First-principles data

Calculations on Ce1 Ru1 Sn1 (C2/m) with GAM yield an average DOS within approximately ±0.2 eV of the Fermi level of 2.509 states/eV per atom. With GGA-PBEsol, we obtain for Co1 Cr1 Ni1 Pt1 (Pmmm) (remark: doubtful) an average DOS within approximately ±0.4 eV of the Fermi level of 1.198 states/eV per atom, a spin polarization near the Fermi level of 74.23 %, a GH of 134.9 GPa, a Hill-averaged Young's modulus of 337.8 GPa, a maximum atom-resolved spin moment of 2.262 μ_B and a mixing energy relative to CrCoPt₂ and CrCoNi₂ in the P4/mmm structure of -5.977 meV atom⁻¹. With GAM, we obtain for the Ni2 Ru1 W1(100) surface (I4̄m2) (slab thickness = 3.7 Å) (remark: doubtful: it includes the strain energy of another functional's geometry) an E_surf of 2.99 J m-2. Calculations on the Pb1 Sr3 Te4(110) surface (P4/mmm) (slab thickness = 9.8 Å) with r²SCAN yield an E_surf of 0.32 J m-2. Calculations on Te substituting for Hf in HfO2 (P42/nmc) (1 in 16) with r2SCAN+rVV10 yield an energy of substitution of 9.36 eV. Calculations on Mn3 O7 Zn1 (R3̄) with GGA-PBEsol (remark: not the ground state) yield a maximum atom-resolved spin moment of 2.524 μ_B. Calculations on the Al1 Cu2 Hf1(101̄0) surface (P6₃/mmc) (slab thickness = 3.6 Å) with HSE (remark: doubtful: it includes the strain energy of another functional's geometry) yield an E_surf of 2.20 J m-2. Calculations on Ag1 S2 Sc5 Se6 (R3m) with HSE yield a ρ of 4.219 g/cm^3, an average distance from each atom to its closest neighbor of 2.560 Å, a unit-cell edge length a of 7.827 Å, a c-axis lattice parameter of 19.37 Å, an average distance from S to its 4 nearest neighbors of 2.580 Å and an average distance from Se to its 4 nearest neighbors of 2.686 Å.